First-principles data

MnTaMoIr (F-43m) | DFT-PBEsol | elastic Debye temperature θ_D 370.0 K
Nb2VMo (P4/mmm) | DFT-r2SCAN | elastic Debye temperature θ_D 250.4 K
VMnIrNi (Pmmm) | DFT-PBEsol (remark: doubtful) | elastic Debye temperature θ_D 497.9 K
Pb3ZnSe2Te2 (Pmm2) | DFT-PBEsol | elastic Debye temperature θ_D 176.4 K
CuAu-ordered CuGaS2 (P-4m2) | DFT-PBEsol | elastic Debye temperature θ_D 358.5 K [experiment: CuGaS2 (I-42d): Debye temperature 356 K (limit T to 0 K)]
MgAg2TiSe4 (I-4) | DFT-r2SCAN | elastic Debye temperature θ_D 170.8 K
Co5Ti6 (Immm) | DFT-PBEsol | elastic Debye temperature θ_D 395.7 K
TaRh2Al (P4/mmm) | DFT-HSE06 | elastic Debye temperature θ_D 430.6 K
MnWB (P4/mbm) | DFT-PBEsol | elastic Debye temperature θ_D 543.0 K
Bi2Sb4O8BrCl (I4/mmm) | DFT-PBEsol | elastic Debye temperature θ_D 303.4 K
In2Ga4AsPSb4 (Cm) | PET-OMAD-S (machine-learned potential) | elastic Debye temperature θ_D 224.1 K
KLaSSe (R3m) | DFT-r2SCAN | elastic Debye temperature θ_D 255.9 K